DFT results

Within PBE+D3(BJ), cubic calcium hydride (CaH2) (space group Fm-3m, no. 225) is found to have a compression modulus of 47 GPa.
Na2Ag2TeSe (space group P4mm) (1 + 1 superlattice) was studied in PBEsol, where its compression modulus equals 36 GPa.
Ti2NiCu (space group P4/nmm) was studied in PET-OMat-S (machine-learned potential), where its compression modulus equals 137 GPa.
orthorhombic ZnMgHg2Se2Te2 (space group Pmm2, no. 25) (SL with (m, n) = (1, 1)) was studied in PET-OMAD-S (machine-learned potential), where its compression modulus equals 46 GPa.
Within MACE-MPA-0 (machine-learned potential), Mn3Fe3Sn2 (space group P-6m2) is found to have a compression modulus of 73 GPa.
monoclinic GaAlSc2N4 (space group Cm, no. 8) (SL with (m, n) = (1, 1)) was studied in SevenNet-0 (machine-learned potential), where its compression modulus equals 214 GPa.
diamond-cubic germanium (space group Fd-3m, no. 227) was studied in GFN1-xTB (tight binding), where its compression modulus equals 70 GPa. Measurements on Ge (Fd-3m) find a bulk modulus of 77.2 GPa (isothermal).
Within PET-OMat-S (machine-learned potential), rhombohedral CdPb3Se2S2 (space group R3m, no. 160) (SL with (m, n) = (2, 2)) is found to have a compression modulus of 51 GPa.